DFT results

formula, system, theory, remark, result
Lu-substituted polar orthorhombic HfO2 with Lu on 6.25% of cation sites and 1.56% of the O sites vacant to compensate it, "(111) film with εxx = εyy = +2% in the film plane, one Hf30Lu2O63 SQS supercell, all polar units switched together via the tetragonal phase", HSE06 on r²SCAN+rVV10 geometries, not checked against measurements, switching barrier 52.6 meV per formula unit
Cr-substituted polar orthorhombic Hf0.5Zr0.5O2 with Cr on 12.5% of cation sites and 3.12% of the O sites vacant to compensate it, "unstressed, a single quasi-random Hf14Zr14Cr4O62 supercell, uniform P reversal in which polar and spacer layers trade places", r²SCAN+rVV10, not checked against measurements, "switching barrier 26.5 meV per formula unit; energy of the reversed state relative to the start, with the dopants left in place 3.3 meV per formula unit; spontaneous polarization (half the charge switched along c) 38.3 μC/cm²"
polar orthorhombic (Pca21) Hf0.75Zr0.25O2 with Si on 6.25% of the cation sites, "stress-free, one quasi-random Hf23Zr7Si2O64 cell, uniform polarization reversal with the polar and spacer layers swapping roles", HSE06 on r²SCAN+rVV10 geometries, "not checked against measurements; may be too low, as this method's own top may lie elsewhere", switching barrier 8.5 meV per formula unit
polar Pca2₁ phase of ZrO2 with 12.5 cat.% Ti, "Zr28Ti4O64 SQS (one configuration), (111) film strained biaxially by +2%, collective polarization reversal with role reversal of polar and spacer layers", r²SCAN+rVV10, not checked against measurements; the polar phase is strongly distorted; the band's highest image may be no saddle, switching barrier 11.6 meV per formula unit
Gd-substituted wurtzite GaN (33.3% cation-site substitution), "(0001) film, -3% biaxial strain, one Ga32Gd16N48 SQS, lowest-barrier unconstrained switching path found, 48 f.u.", DFT (LDA), not checked against measurements, switching barrier 53.2 meV per formula unit
wurtzite GaN with Li on 4.17% of the cation sites and P on 4.17% of the cation sites, "stress-free, one quasi-random Ga44Li2P2N48 cell, lowest unconstrained path found for polarization reversal in 48 formula units", HSE06 on r²SCAN+rVV10 geometries, not checked against measurements, switching barrier 107.3 meV per formula unit
polar Pca2₁ phase of HfO2 with 9.38 cat.% Sc and 9.38 cat.% P, "0 GPa, one Hf26Sc3P3O64 quasirandom supercell, spatially uniform +P to −P switching, cross-plane oxygen motion through Pbcm", DFT-r2SCAN, not checked against measurements, "switching barrier 164.7 meV per formula unit; energy of the reversed state relative to the start, with the dopants left in place 12.0 meV per formula unit; spontaneous polarization (half the charge switched along c) 77.0 μC/cm²"
"Zn0.67Mg0.33O:Se (wurtzite, 2.08% of anion sites substituted)", "fully relaxed, one Zn32Mg16O47Se SQS, uniform switching through the layered hexagonal (P6_3/mmc) structure", DFT-r2SCAN, not checked against measurements, "switching barrier 75.6 meV per formula unit; energy of the reversed state relative to the start, with the dopants left in place 7.5 meV per formula unit; spontaneous polarization (half the charge switched along c) 80.4 μC/cm²"
ferroelectric orthorhombic HfO2 (space group Pca21) with 3.12% of the anion sites occupied by Se, "polar–spacer layer exchange pathway, uniform ferroelectric switching in a Hf32O62Se2 supercell at zero stress", DFT-PBEsol, not checked against measurements, "switching barrier 92.5 meV per formula unit; energy of the reversed state relative to the start, with the dopants left in place 43.0 meV per formula unit; spontaneous polarization (half the charge switched along c) 57.8 μC/cm²"
wurtzite Al0.67Sc0.33N with Hf on 4.17% of the cation sites and C on 4.17% of the anion sites, "fully relaxed, one Al30Sc16Hf2C2N46 SQS, uniform switching through the layered hexagonal (P6_3/mmc) structure", DFT-r2SCAN, not checked against measurements, "switching barrier 84.8 meV per formula unit; energy of the reversed state relative to the start, with the dopants left in place 7.4 meV per formula unit; spontaneous polarization (half the charge switched along c) 103.1 μC/cm²"
Zn-Ge co-doped wurtzite AlN with 8.33% Zn and 8.33% Ge on the cation sites, "stress-free, one Al40Zn4Ge4N48 SQS, most favourable unconstrained ferroelectric reversal path identified in a cell of 48 f.u.", DFT (LDA), not checked against measurements, switching barrier 94.0 meV per formula unit
Sr-Si co-doped wurtzite GaN with 8.33% Sr and 8.33% Si on the cation sites, "fully relaxed, one Ga40Sr4Si4N48 SQS, uniform switching through the layered hexagonal (P6_3/mmc) structure", DFT-r2SCAN, not checked against measurements, "switching barrier 465.3 meV per formula unit; energy of the reversed state relative to the start, with the dopants left in place -1.0 meV per formula unit; spontaneous polarization (half the charge switched along c) 130.5 μC/cm²"
Ca-Ge co-doped wurtzite AlN with 16.7% Ca and 16.7% Ge on the cation sites, "fully relaxed, one Al32Ca8Ge8N48 SQS, uniform switching through the layered hexagonal (P6_3/mmc) structure", DFT-PBEsol, not checked against measurements, "switching barrier 250.4 meV per formula unit; energy of the reversed state relative to the start, with the dopants left in place -9.3 meV per formula unit; spontaneous polarization (half the charge switched along c) 125.2 μC/cm²"
"FE-phase HfO2 (Pca21) with [Y] = 12.5% of cation sites, compensating [V_O] = 3.12% of O sites and the dopants filling consecutive cation c-planes one by one", "polar–spacer layer exchange pathway, uniform ferroelectric switching in a Hf28Y4O62 supercell at zero stress", DFT-PBEsol, not checked against measurements; a more distorted form of the stress-free polar phase is lower, "switching barrier 33.8 meV per formula unit; energy of the reversed state relative to the start, with the dopants left in place 21.4 meV per formula unit; spontaneous polarization (half the charge switched along c) 43.2 μC/cm²"
polar orthorhombic (Pca21) HfO2 with S on 3.12% of the anion sites, "stress-free, Hf32O62S2 cell, lowest unconstrained path found for polarization reversal in 32 formula units", DFT (LDA), not checked against measurements; the saddle is unconfirmed, switching barrier 39.0 meV per formula unit
"Al0.75Sc0.25N:P (wurtzite, 2.08% of anion sites substituted)", "fully relaxed, one Al36Sc12PN47 SQS, uniform switching through the layered hexagonal (P6_3/mmc) structure", DFT-PBEsol, not checked against measurements, "switching barrier 116.5 meV per formula unit; energy of the reversed state relative to the start, with the dopants left in place 12.8 meV per formula unit; spontaneous polarization (half the charge switched along c) 112.0 μC/cm²"
wurtzite Al0.75Sc0.25N with Si on 8.33% of the cation sites and C on 8.33% of the anion sites, "fully relaxed, one Al32Sc12Si4C4N44 SQS, uniform switching through the layered hexagonal (P6_3/mmc) structure", DFT (LDA), not checked against measurements, "switching barrier 128.7 meV per formula unit; energy of the reversed state relative to the start, with the dopants left in place 43.2 meV per formula unit; spontaneous polarization (half the charge switched along c) 117.7 μC/cm²"
Mg-Zr co-doped wurtzite AlN with 8.33% Mg and 8.33% Zr on the cation sites, "ε = -1% (biaxial), (0001) film, Al40Mg4Zr4N48 SQS supercell, collective wurtzite-to-wurtzite inversion via the layered-hexagonal geometry", HSE06 on r²SCAN+rVV10 geometries, not checked against measurements, switching barrier 389.2 meV per formula unit
Sr-substituted polar orthorhombic Hf0.5Zr0.5O2 with Sr on 3.12% of cation sites and 1.56% of the O sites vacant to compensate it, "(001) film with εxx = εyy = +1% in the film plane, one Zr16Hf15SrO63 SQS supercell, homogeneous reversal via space group Pbcm, O atoms traversing the cation planes", HSE06 on r²SCAN+rVV10 geometries, not checked against measurements, switching barrier 181.1 meV per formula unit
Li-Nb co-doped wurtzite GaN with 4.17% Li and 4.17% Nb on the cation sites, "stress-free, one Ga44Li2Nb2N48 SQS, most favourable unconstrained ferroelectric reversal path identified in a cell of 48 f.u.", DFT (LDA), not checked against measurements, switching barrier 111.7 meV per formula unit
polar Pca2₁ phase of ZrO2 with 6.25 cat.% Ca and 6.25 cat.% W, "unstressed, a single quasi-random Zr28Ca2W2O64 supercell, uniform P reversal in which polar and spacer layers trade places", DFT (LDA), not checked against measurements, "switching barrier 29.5 meV per formula unit; energy of the reversed state relative to the start, with the dopants left in place -2.8 meV per formula unit; spontaneous polarization (half the charge switched along c) 56.1 μC/cm²"
polar Pca2₁ phase of Hf0.5Zr0.5O2 with 12.5 cat.% Ti, "(111) film with εxx = εyy = -2% in the film plane, one Hf14Zr14Ti4O64 SQS supercell, homogeneous reversal via space group Pbcm, O atoms traversing the cation planes", DFT (LDA), not checked against measurements, "switching barrier 100.7 meV per formula unit; energy of the reversed state relative to the start, with the dopants left in place -1.8 meV per formula unit; spontaneous polarization (half the charge switched along c) 64.9 μC/cm²"
Ca-Hf co-doped wurtzite AlN with 16.7% Ca and 16.7% Hf on the cation sites, "ε = +3% (biaxial), (0001) film, Al32Ca8Hf8N48 SQS supercell, collective wurtzite-to-wurtzite inversion via the layered-hexagonal geometry", r²SCAN+rVV10, not checked against measurements, "switching barrier 150.1 meV per formula unit; energy of the reversed state relative to the start, with the dopants left in place -17.6 meV per formula unit; spontaneous polarization (half the charge switched along c) 94.7 μC/cm²"
polar Pca2₁ phase of Hf0.5Zr0.5O2 with 6.25 cat.% Ca and 12.5 cat.% Ta, "unstressed, one Hf13Zr13Ta4Ca2O64 SQS, uniform polarization inversion, polar → tetragonal → reversed polar", HSE06 on r²SCAN+rVV10 geometries, not checked against measurements; the tetragonal structure is distorted, switching barrier 47.6 meV per formula unit